crystal; symmetry; method; result
AgCuZrTe₃; C2/m, #12; r2SCAN+rVV10; "shear modulus μ 21.9 GPa; tensile modulus 56.2 GPa; Poisson's coefficient ν 0.28; density 6.73 g/cc; bulk modulus −V(∂P/∂V) 40.9 GPa; A^U 0.52"
Ba₇Nb₄MoO₂₀; P3m1, #156; r2SCAN; "avg. Bader charge (Ba) 1.62 e; avg. Bader charge (Nb) 2.75 e; avg. Bader charge (Mo) 2.66 e; avg. Bader charge (O) -1.25 e"
ScMgRhCu; F-43m, #216; r2SCAN; "lightness (L*) 73; CIELAB a* (+ red, − green) 9; CIE b* 3; CIELAB chroma C* 9"
Zn₂AlAsO₆; C2/c, #15; r2SCAN; "nearest-neighbour bond length d(As–O) 1.77 angstrom; nearest-neighbour bond length d(Al–O) 1.86 angstrom; nearest-neighbour bond length d(Zn–O) 1.92 angstrom"